DFT results

Within HISS, Ge<sub>3</sub>C (R3m) (uniaxial strain ∥ [11-20]: -2.25%, transverse dimensions constant) is found to have a computed band gap of 0.0 eV.

CrNb<sub>2</sub>CN<sub>2</sub> (Immm) was studied in r²SCAN, where its lattice constant a equals 3.087 Å, its lattice constant b equals 4.334 Å, its lattice constant c equals 9.327 Å, its density equals 7.394 g/cm³, its mean distance to the nearest neighbour equals 2.134 Å and its shortest distance from Nb to its first shell of neighbours equals 2.147 Å.

Lu<sub>2</sub>AlSn<sub>3</sub>O<sub>6</sub> (C2/m) was studied in PBEsol, where its density of states within about 0.4 eV of the Fermi level equals 0.126 states/eV per atom, its shear modulus (Hill average) equals 52.07 GPa, its Young's modulus (Hill average) equals 137.0 GPa, its Poisson's ratio (Hill average) equals 0.316, its longitudinal speed of sound in a polycrystal equals 5.016 km/s and its transverse speed of sound in a polycrystal equals 2.602 km/s.

Within PBEsol, LiSrSb (P-6m2) is found to have a lowest optical phonon at the zone centre (negative if imaginary) of 87.24 cm⁻¹.

Ti<sub>2</sub>WRh<sub>3</sub> (P4/mmm) was studied in r²SCAN, where its resistivity times mean free path, ρλ (along c) equals 7.782 10⁻¹⁶ Ω m².

Within r²SCAN, In2SSe2 (Cm) is found to have an energy of formation of -0.7 eV/atom.

Within PBEsol, CsK<sub>3</sub>Au<sub>2</sub>Bi<sub>2</sub> (Pm) (remark: doubtful) is found to have a mean electronic relative permittivity of 9.091 and a long-wavelength refractive index (mean over directions) of 3.015.

NbPtS3Se (P3m1) was studied in r2SCAN+D3(BJ), where its volume equals 19 Å³/atom.